DFT results

orthorhombic Al6RhIr5 (010) surface (Cmmm), d_slab = 6.3 Å
functional: r2SCAN
work function: 5.04 eV